Calculated properties

uncovered (110) face of molybdenum, Hf atom (bonded to O, H and 11 C, and to Mo of the surface) of intact adsorbed Hf(MeCp)2Me(OMe), coverage 0.65 per nm² | r2SCAN+rVV10 (remark: partly dissociated, with a bond stretched by over 18%; at best metastable, as a reacted form is lower) | bond length Hf-O 2.08 Å | bond length Hf-H 2.22 Å | shortest bond length Hf-C 2.49 Å | longest bond length Hf-C 2.74 Å | bond length Hf-Mo (to the surface) 3.02 Å | height above the adsorbate-free surface's top heavy atom 3.0 Å